Calculated properties

Mg2AgAlS4 (I-42m)
functional: vdW-DF3-opt2
mean electron mass: 0.24 electron masses

Cd4ZnSeTe4 (I-4m2)
functional: optPBE-vdW
mean electron mass: 0.05 electron masses

AlGa3P2Sb2 (Pm)
functional: r²SCAN
remark: doubtful: the gap is so narrow that the bands may be inverted
mean electron mass: 0.12 electron masses

Zn2PCl (I-42d)
functional: HSE
mean electron mass: 0.21 electron masses